With ωB97M-V/C-PCM//B3LYP-D4, we obtain for the aqueous cleavage of the Si-N bond of Si(CH3)(OH)2-NHSiH3 (a cluster model of SiCN) by HF (3 further explicit waters, etchant at 1 mol/L, associative path) (remark: this method missed its lab check) a ΔG of the reactant complex vs. separated reactants (25 °C) of 33.8 kJ/mol, a Gibbs free energy of the first transition state (Si-F bond formation) relative to the separated reactants at 25 °C of 57.6 kJ/mol, a Gibbs free energy of the intermediate (adduct) relative to the separated reactants at 25 °C of -1.7 kJ/mol, a free energy of the second transition state (Si–N bond breaking) relative to the isolated reactants at 25 °C of 3.0 kJ/mol and a product-complex free energy at 25 °C, referenced to the free reactants of -36.8 kJ/mol. Calculations on an O atom (bonded to 2 In and 2 Zn; 3.44 Å from the defect) at interstitial H (charge +1; as a hydroxyl; nearest metals Zn at 2.5 Å, Zn at 2.6 Å, Zn at 2.6 Å, Zn at 2.9 Å and Zn at 3.0 Å) in amorphous indium gallium zinc oxide with an atomic ratio of In:Ga:Zn = 1:1:2 with HSE06 on r2SCAN geometries (remark: such values missed their lab check; a learned potential made the glass; includes a lasting rearrangement of the glass) yield a ¹⁷O quadrupole coupling C_Q (eQV_zz/h) of -3.00 MHz. With CCSD(T) with measured sublimation enthalpies and rev-vdW-DF2's formation energy of the solid, we obtain for the reaction 3 IrCp(CO)2(g) + 10 SiH3Cl(g) → Ir3Si5(s) + 3 CpH(g) + 5 SiCl2(g) + 6 CO(g) + 27/2 H2(g) a change in enthalpy on reaction, ΔH, at 298 K of 3.98 eV. Calculations on the band of the O-H stretch of hydrogen-bonded OH bonded to two Al (the higher in wavenumber of 2 such; 2 modes per cell) at the reacting site after the step O-H* + O-MoF5* → (O)2MoF4* + HF (earlier: MoF6 binds at O-H and loses F as HF) on hydroxylated α-Al₂O₃(0001) with a bridging OH density of 15.3 nm⁻² (cell area 1.4 nm²) with PBEsol (remark: not checked against measurements; the product may have lower forms) yield an absolute IR intensity A per cell (E-field perpendicular to the surface) of 69 km/mol. With rev-vdW-DF2, we obtain for the bond-breaking step that turns adsorbed CH₂CHCH into adsorbed CH₂CHC plus hydrogen adatom on Co/Si-terminated CoSi(100) (remark: not checked against measurements) an energy change of the surface reaction, each species adsorbed on its own of 0.43 eV. With HSE06 + Boltzmann transport with a constant mean free path, we obtain for LuAuAl (P-62m) (r2SCAN structure) (remark: the same calculation in r2SCAN missed its lab check; so anisotropic that a polycrystal's value can lie far from the mean) an apparent Hall density at T = 295 K based on the magnitude of the average RH of 1.36 ×10²² cm⁻³ and a Hall mobility μH at 295 K per nanometer of mean free path of 2.79 cm²/Vs. With BEEF-vdW on rescaled rev-vdW-DF2 geometries, we obtain for H at a subsurface interstitial site of Si-terminated tetragonal WSi₂(112) (H areal density 1.2 nm⁻², energetically preferred site between 2.15 and 4.3 Å deep) (remark: the same calculation in rev-vdW-DF2 missed its lab check on pure metals) a H solution energy relative to half a gas-phase H₂ molecule (negative if exothermic) of 1.20 eV and an energy referenced to hydrogen adsorbed on the surface of 1.78 eV. With r2SCAN with HSE06 band edges, we obtain for La at the Al position in normal spinel Al₂MgO₄ (remark: a further charge may be stable) an upper limit of the stable charge-state range of 1 e and a lowest stable defect charge state of 0.00 e. Calculations on an O atom (bonded to 1 Ga and 3 Zn; 3.56 Å from the defect) at an O vacancy holding one H (charge +1; as H on metal; the missing O was bonded to 4 Zn; nearest metals Zn at 1.9 Å, Zn at 2.1 Å, Zn at 2.4 Å, Zn at 2.8 Å and Zn at 2.9 Å) in amorphous In-Ga-Zn oxide (In:Ga:Zn = 1:1:4) with LAK on r2SCAN geometries (remark: such values missed their lab check; a learned potential made the glass) yield a ¹⁷O quadrupole coupling C_Q (eQV_zz/h) of 1.94 MHz. Calculations on the reaction Al* + TMEDA(g) → Al(TMEDA)* (TMEDA = tetramethylethylenediamine) at the added Al atom (originally bonded to 5 F) on α-AlF₃ (011̄2) surface with one additional AlF₃ unit on it (1.92 nm² surface cell) with rev-vdW-DF2//r2SCAN+rVV10 (remark: not checked against measurements) yield an energy of reaction for ligand uptake of -2.59 eV. With optB88-vdW//r2SCAN+rVV10, we obtain for the reaction Mo(NtBu)2(NMe2)2 → Mo(NtBu)2(NMe2)* + NMe2* (Mo(NtBu)2(NMe2)2 = bis(tert-butylimido)bis(dimethylamido)molybdenum) at a full inhibitor layer of acetic acid (bound by AcOH → C2H3O2* + ½ H2; 5.6 per nm²), less one molecule per cell, on bare TiN(100) (1.78 nm² cell) (remark: not checked against measurements; a structure isn't fully relaxed; from a constrained structure, not a true saddle) a transition-state energy referenced to the reactants at infinite separation of 0.75 eV, an energy barrier with respect to the adsorbed state of 2.14 eV and a transition-state destabilization by the inhibitor (positive if raised), inhibited minus uninhibited surface at their respective best sites of 3.37 eV. Calculations on an isolated pair of neutral Au atoms (lowest electronic state found, spin-unrestricted) with scalar-relativistic r2SCAN yield a net unpaired electron count at an internuclear distance of 2 Å of 0.00, a net unpaired electron count at an internuclear distance of 2.2 Å of 0.00 and a net unpaired electron count at an internuclear distance of 2.4 Å of 0.00. With RPBE on r2SCAN geometries, we obtain for vacancy-mediated Ir self-diffusion in IrO₂ (P4₂/mnm, tetragonal) (self-diffusion, element-rich limits from the pure elements or the onset of spontaneous vacancy formation, other compounds neglected) (remark: the same calculation in r2SCAN missed its lab check; a lower path may be missing; diffusion in real samples may be far faster) a diffusion activation energy at the equilibrium vacancy concentration under Ir-rich conditions of 6.26 eV and a diffusion activation energy at the equilibrium vacancy concentration under O-rich conditions of 4.44 eV. With r2SCAN+rVV10 on rev-vdW-DF2 geometries, we obtain for an ordered monolayer of the phosphonic acid C8H19O3P (R-PO(OH)2 → RPO3H* + ½ H2, R = octyl) on bare (111)-oriented copper surface (coverage 3.64 molecules nm⁻², 1 per surface cell) (remark: not checked against measurements) a grafting energy per molecule from the vapour onto the ungrafted surface (favourable when negative) of -2.23 eV and a WF of the uncoated surface of 4.95 eV. Calculations on gaseous MoI5 with PBE0-D3(BJ) yield a shortest Mo-I bond length (center to ligand) of 2.526 angstrom, a r_max(Mo–I), central atom to ligand of 2.642 angstrom, an intrinsic atomic orbital partial charge on the central molybdenum of 0.65 e and a Bader charge of the central Mo atom of 1.30 e. With PBE0-D3(BJ)//ωB97X-D3(BJ), we obtain for the gas-phase dissociation GeF4(thf) → GeF3(thf) + F (thf: tetrahydrofuran) (remark: not checked against measurements) a BDE at 0 K of 5.08 eV. With ωB97M-V/SMD//B3LYP-D4, we obtain for the aqueous oxidation of the Si-H bond of Si(AsH2)(SiH3)(OH)-H (a cluster model of silicon with arsenic) by H2O2 (stepwise oxidation mechanism, 3 additional explicit waters, etchant concentration 1 mol/L) (remark: this method missed its lab check) a Gibbs free energy of activation ΔG‡ at 25 °C for the greatest climb from the reactants or any previously reached minimum of 126.7 kJ/mol, a log10 k (Eyring, per bond, k in s⁻¹, 25 °C, 1 M etchant) of -9.4 and an Eyring log(k2/M⁻¹ s⁻¹) per bond at 25 °C and infinite dilution of -9.4. Calculations on (benzene)(1,3-cyclohexadiene)ruthenium adsorbed on bare RuAl(110) (non-dissociative adsorption, θ = 1.00 nm⁻²) with r2SCAN+rVV10 (remark: this method missed its lab check; partly dissociated, with a bond stretched by over 18%; at best metastable, as a reacted form is lower in r2SCAN+rVV10) yield an adsorption energy (negative if bound) of -2.84 eV. With r2SCAN+rVV10 on rev-vdW-DF2 geometries, we obtain for an ordered monolayer of the phosphonic acid C8H19O3P (R-PO(OH)2 → RPO3H* + ½ H2, R = octyl) on bare Ru(0001) (4.54 molecules per nm², 2 per cell) (remark: not checked against measurements) a grafting energy per molecule from the vapour onto the ungrafted surface (favourable when negative) of -3.02 eV and a WF of the uncoated surface of 5.16 eV. Calculations on the aqueous conversion of [Sr(NO3)(H2O)8]⁺ (capped square antiprismatic, singlet, ligand bound by 1 O) to [Sr(NO3)(H2O)7]⁺ (tricapped trigonal prismatic, singlet, ligand bound by 2 O) (balanced by liquid water; ligand, in any protonation state: nitrate) with LC-ωPBE-D3(BJ)/SMD//B3LYP-D4 with no outer waters (remark: not checked against measurements) yield a standard-state Gibbs free energy change (25 °C) of -20.1 kJ/mol. With HSE06, we obtain for N at a substitutional site next to Zn at a substitutional site in Si (q = 0, S = 1/2, approximate Cs symmetry) a spin population summed over all N atoms of 0.01 electrons, a spin population summed over all Si atoms of 0.87 electrons and a spin population summed over all Zn atoms of 0.12 electrons. Calculations on AlH adsorbed on the Al-terminated Al₃Ti(110) surface with r2SCAN+rVV10//rev-vdW-DF2 (remark: the same calculation in rev-vdW-DF2 missed its lab check) yield a formation energy relative to Al(s) and H₂(g) of -0.17 eV. With r2SCAN+rVV10, we obtain for an orthorhombic (Pca2_1) HfO₂(001) ferroelectric capacitor with Ti-terminated TiN(111) electrodes at zero bias (8 cation planes thick, rocksalt TiN coherently strained to the film, sharp interfaces, no domain walls, polarization with respect to cubic fluorite, plane number increasing across the film in the polarization direction) (remark: not checked against measurements) a layer-resolved out-of-plane cation–anion polar shift (cation layer 2) of 0.28 angstrom, a layer-resolved out-of-plane cation–anion polar shift (cation layer 3) of 0.29 angstrom, a layer-resolved out-of-plane cation–anion polar shift (cation layer 4) of 0.29 angstrom, a layer-resolved out-of-plane cation–anion polar shift (cation layer 5) of 0.29 angstrom, a layer-resolved out-of-plane cation–anion polar shift (cation layer 6) of 0.29 angstrom and a layer-resolved out-of-plane cation–anion polar shift (cation layer 7) of 0.29 angstrom. Calculations on an isolated Co⁰–Nb⁰ atom pair (state: lowest found, energy reference: free atoms) with scalar-relativistic Hartree-Fock (remark: not checked against measurements) yield an interaction energy at a separation of 0.6 Å of 991.5 eV, an interaction energy at a separation of 0.7 Å of 534.9 eV, an interaction energy at a separation of 0.8 Å of 297.1 eV, an interaction energy at a separation of 0.9 Å of 172.6 eV, an interaction energy at a separation of 1 Å of 104.4 eV and an interaction energy at a separation of 1.1 Å of 64.61 eV. With a collision-limit estimate on CCSD(T)//PBE0-D3(BJ), we obtain for the gas-phase reaction Ta(OH)3 → Ta(OH)2 + OH (remark: not checked against measurements; a ground state's spin is unsure) a log10 of an upper bound on the high-pressure rate constant in s⁻¹ at 200 °C of -40.1, a log10 of an upper bound on the high-pressure rate constant in s⁻¹ at 300 °C of -30.2 and a log10 of an upper bound on the high-pressure rate constant in s⁻¹ at 400 °C of -23.3. With PBE0-D3(BJ)//ωB97X-D3(BJ), we obtain for the gas-phase dissociative ionization e⁻ + Fe(CO)3(NH3) → Fe(CO)2(NH3) + CO⁺ + 2 e⁻ (remark: not checked against measurements) a thermochemical reaction threshold ΔE(0 K) of 15.55 eV. With r2SCAN + transition-state theory with r2SCAN vibrations, we obtain for the vacancy left by removing one Ru atom from the Al/Ru-terminated (110) surface of Os₂Al₃-type Ru₂Al₃ (bulk-terminated surface) (remark: this method missed its lab check on pure metals' adatoms; uses lower magnetic states in which it wasn't relaxed; this ideal face wouldn't be stable in equilibrium) a lg D_defect (D in cm²/s, 300 °C, along [1̄10]) of -18.4, a decimal logarithm of the thickness-weighted surface mass diffusivity δD in cm³/s at 100 °C, [1̄10] direction, in the stoichiometric crystal of -41.9, a decimal logarithm of the thickness-weighted surface mass diffusivity δD in cm³/s at 300 °C, [1̄10] direction, in the stoichiometric crystal of -30.9 and a decimal logarithm of the thickness-weighted surface mass diffusivity δD in cm³/s at 400 °C, [1̄10] direction, in the stoichiometric crystal of -27.8. Calculations on In₉Ni₄Y₁₁ (Cmmm, orthorhombic) (geometry optimized at the r²SCAN level, axis convention c < a < b) with r2SCAN + spin-orbit coupling yield a ballistic conductance per unit area across the (001) plane of 0.391 ×10¹⁵ S/m², a ballistic conductance per unit area across the (100) plane of 0.185 ×10¹⁵ S/m², a ballistic conductance per unit area across the (010) plane of 0.151 ×10¹⁵ S/m², a ballistic conductance per unit area across the (110) plane of 0.180 ×10¹⁵ S/m², a ballistic conductance per unit area across the (101) plane of 0.385 ×10¹⁵ S/m² and a ballistic conductance per unit area across the (011) plane of 0.388 ×10¹⁵ S/m². With transition-state theory on ωB97M(2)//PBE0-D3(BJ), we obtain for the gas-phase reaction SnEt4 → SnHEt3 + C2H4 (remark: not checked against measurements) a log10 of the high-pressure-limit rate constant in s⁻¹ at 200 °C of -22.2, a log10 of the high-pressure-limit rate constant in s⁻¹ at 300 °C of -15.9 and a log10 of the high-pressure-limit rate constant in s⁻¹ at 400 °C of -11.4. With scalar-relativistic Hartree-Fock, we obtain for an isolated Ga⁰–Tl⁰ atom pair (state: lowest found, energy reference: free atoms) (remark: not checked against measurements; lacks spin-orbit coupling, which matters here) an interaction energy at a separation of 1.1 Å of 135.9 eV, an interaction energy at a separation of 1.2 Å of 86.41 eV, an interaction energy at a separation of 1.3 Å of 55.62 eV, an interaction energy at a separation of 1.4 Å of 36.20 eV, an interaction energy at a separation of 1.5 Å of 23.75 eV and an interaction energy at a separation of 1.6 Å of 15.64 eV. Calculations on the reaction [C2H3O2]* + Hf(OiPr)4 → OiPr* + [C2H3O2]Hf(OiPr)3 (Hf(OiPr)4 = tetraisopropoxohafnium) at a full inhibitor layer of acetic acid (bound by AcOH + OH* → C2H3O2* + H2O; 3.4 per nm²), less one molecule per cell, on amorphous SiO2 with 4.1 OH per nm² (1.45 nm² cell) with r2SCAN+rVV10 (remark: not checked against measurements; an unconfirmed saddle; one patch of a glass that a learned potential made; the slab has a lower form) yield a transition-state energy referenced to the reactants at infinite separation of -0.90 eV and an energy barrier with respect to the adsorbed state of 0.84 eV. Calculations on Pt(111) slab, initially bare, with Br surface coverage of 15.0 atoms per square nanometre (0.80 nm² surface cell) with rev-vdW-DF2//r2SCAN+rVV10 (remark: a rebuilt layer, which a real surface needn't reach; r2SCAN+rVV10 missed its lab check on level shifts; r2SCAN+rVV10's magnetism here may be an artefact) yield an electron work function of 6.29 eV and a work function shift with respect to the unmodified surface of 0.36 eV.